Calculated properties

Q: What does r2SCAN give for Hf2Co9Si8 (space group P6/mmm, #191) (remark: the magnetic order is undecided)?
A: The maximum local magnetic moment is 0.08 μ_B, the saturation magnetization is 0.03 T, the spin polarization ratio at the Fermi energy (absolute value) is 38 % and the energy of the lowest non-ferromagnetic order relative to the ferromagnetic state is 0.0 meV per magnetic atom.

Q: What does r2SCAN give for VF3 (space group R-3c, #167)?
A: The maximum local magnetic moment is 1.53 μ_B, the saturation magnetization is 0.46 T and the energy of the lowest non-ferromagnetic order relative to the ferromagnetic state is 4 meV per magnetic atom.

Task: estimate the r²SCAN+U result for BeFeF5 (space group C2/c, #15).
Answer: maximum local magnetic moment 4.11 μ_B, saturation magnetization 0.00 T and energy of the lowest non-ferromagnetic order relative to the ferromagnetic state -44 meV per magnetic atom

Task: estimate the r2SCAN result for Sr4Ca5Al8 (space group P-6m2, #187).
Answer: maximum local magnetic moment 0.11 μ_B, saturation magnetization 0.01 T, spin polarization ratio at the Fermi energy (absolute value) 8 % and energy of the lowest non-ferromagnetic order relative to the ferromagnetic state 7.2 meV per magnetic atom

Q: What does r2SCAN give for CaLa2Cu2O6 (space group I4/mmm, #139)?
A: The maximum local magnetic moment is 0.49 μ_B, the saturation magnetization is 0.00 T and the energy of the lowest non-ferromagnetic order relative to the ferromagnetic state is -72 meV per magnetic atom.

Task: estimate the r²SCAN+U result for ZnNi2O3 (space group P-3m1, #164).
Answer: maximum local magnetic moment 1.67 μ_B, saturation magnetization 0.00 T and energy of the lowest non-ferromagnetic order relative to the ferromagnetic state -58 meV per magnetic atom

Task: estimate the r2SCAN result for Mn2Fe2Pt4B (space group P4/mmm).
Answer: maximum local magnetic moment 3.92 μ_B, saturation magnetization 0.00 T, spin polarization ratio at the Fermi energy (absolute value) 0.0 % and energy of the lowest non-ferromagnetic order relative to the ferromagnetic state -61 meV per magnetic atom

Task: estimate the r2SCAN result for CmHfTa3C5 (space group R3m).
Answer: maximum local magnetic moment 6.32 μ_B, saturation magnetization 0.00 T, spin polarization ratio at the Fermi energy (absolute value) 0.0 % and energy of the lowest non-ferromagnetic order relative to the ferromagnetic state -12 meV per magnetic atom

Q: What does r²SCAN+U give for Cu2CoO3 (space group C2/m)?
A: The maximum local magnetic moment is 2.53 μ_B, the saturation magnetization is 0.00 T and the energy of the lowest non-ferromagnetic order relative to the ferromagnetic state is -97 meV per magnetic atom.

Q: What does r2SCAN give for Ce2Mn9Fe8 (space group R-3m, #166)?
A: The maximum local magnetic moment is 3.67 μ_B, the saturation magnetization is 0.15 T and the spin polarization ratio at the Fermi energy (absolute value) is 48 %.

Task: estimate the r²SCAN+U result for Fe5V3O12 (space group R3, #146).
Answer: maximum local magnetic moment 3.90 μ_B and saturation magnetization 0.52 T

Q: What does r²SCAN+U give for CaFe11O16 (space group P1) (remark: the magnetic order is undecided)?
A: The maximum local magnetic moment is 3.98 μ_B, the saturation magnetization is 0.00 T and the energy of the lowest non-ferromagnetic order relative to the ferromagnetic state is -121 meV per magnetic atom.

Q: What does r²SCAN+U give for SrFe2O4 (space group P21/m, #11)?
A: The maximum local magnetic moment is 3.91 μ_B, the saturation magnetization is 0.00 T and the energy of the lowest non-ferromagnetic order relative to the ferromagnetic state is -48.2 meV per magnetic atom.

Task: estimate the r²SCAN+U result for CrSi2O5 (space group Imma).
Answer: maximum local magnetic moment 2.95 μ_B, saturation magnetization 0.00 T and energy of the lowest non-ferromagnetic order relative to the ferromagnetic state -160 meV per magnetic atom

Q: What does r²SCAN+rVV10 give for BaNi3O6 (space group P-31m, #162)?
A: The maximum local magnetic moment is 1.56 μ_B, the saturation magnetization is 0.00 T and the energy of the lowest non-ferromagnetic order relative to the ferromagnetic state is -5 meV per magnetic atom.

Q: What does r2SCAN give for Ta2V3Fe (space group P63/mmc, #194)?
A: The maximum local magnetic moment is 1.63 μ_B, the saturation magnetization is 0.12 T, the spin polarization ratio at the Fermi energy (absolute value) is 33 % and the energy of the lowest non-ferromagnetic order relative to the ferromagnetic state is 24 meV per magnetic atom.

Q: What does r2SCAN give for WMnP (space group Pnma, #62)?
A: The maximum local magnetic moment is 2.10 μ_B, the saturation magnetization is 0.00 T, the spin polarization ratio at the Fermi energy (absolute value) is 0.0 % and the energy of the lowest non-ferromagnetic order relative to the ferromagnetic state is -99 meV per magnetic atom.

Task: estimate the r2SCAN result for MgCrNb2O6 (space group R3, #146).
Answer: maximum local magnetic moment 2.09 μ_B, saturation magnetization 0.00 T, spin polarization ratio at the Fermi energy (absolute value) 100 % and energy of the lowest non-ferromagnetic order relative to the ferromagnetic state 17 meV per magnetic atom

Task: estimate the r2SCAN result for FeGa2Se4 (space group I-42m, #121).
Answer: maximum local magnetic moment 3.31 μ_B, saturation magnetization 0.00 T and energy of the lowest non-ferromagnetic order relative to the ferromagnetic state -20 meV per magnetic atom

Q: What does r2SCAN give for Re3Fe (space group P63/mmc, #194)?
A: The maximum local magnetic moment is 2.27 μ_B, the saturation magnetization is 0.36 T, the spin polarization ratio at the Fermi energy (absolute value) is 59 % and the energy of the lowest non-ferromagnetic order relative to the ferromagnetic state is 54 meV per magnetic atom.

Task: estimate the r²SCAN+rVV10 result for BaFeNS (space group Cmcm).
Answer: maximum local magnetic moment 2.95 μ_B, saturation magnetization 0.00 T and energy of the lowest non-ferromagnetic order relative to the ferromagnetic state -752 meV per magnetic atom

Task: estimate the r2SCAN result for TaCo2B (space group P21/c).
Answer: maximum local magnetic moment 1.21 μ_B, saturation magnetization 0.00 T, spin polarization ratio at the Fermi energy (absolute value) 0.0 % and energy of the lowest non-ferromagnetic order relative to the ferromagnetic state -28 meV per magnetic atom

Q: What does r2SCAN give for LiFe3O6 (space group R3, #146)?
A: The maximum local magnetic moment is 3.63 μ_B, the saturation magnetization is 0.00 T and the energy of the lowest non-ferromagnetic order relative to the ferromagnetic state is -191.5 meV per magnetic atom.

Task: estimate the r²SCAN+U result for NaCo2O4 (space group Pmm2, #25).
Answer: maximum local magnetic moment 1.06 μ_B, saturation magnetization 0.00 T and energy of the lowest non-ferromagnetic order relative to the ferromagnetic state -9 meV per magnetic atom
Experiment gives Na0.5CoO2 (alloy, Pmmn) an ordered moment of 0.34 μB (for Co, Co1 site (larger moment), low temperature, neutron diffraction).